crystal & system & method & remark & result \\
\hline
gas-phase reaction SiCl3(CH2CH2CH3) + Si(NH2)3 → SiCl2(CH2CH2CH3) + SiCl(NH2)3 & second reactant: a molecular model of a K centre, which is a threefold Si with an unpaired electron; surface modeled: silicon nitride & PBE0-D3(BJ)//ωB97X-D3(BJ) & not checked against measurements & enthalpy barrier at 298 K with respect to the free reactants on the doublet potential energy surface 22.3 kJ mol⁻¹ \\
decomposition of surface-bound RuCl2(CO)2 to surface-bound RuCl(CO)2 and chlorine adatom on Ru(0001) & - & r2SCAN+rVV10//rev-vdW-DF2 & this method puts whole depositions too far uphill & energy of reaction with all species adsorbed separately -0.02 eV \\